First-principles data

According to PBEsol, MnP-type NiGe has a longest Ge–neighbour distance in the first coordination sphere of 2.487 Å.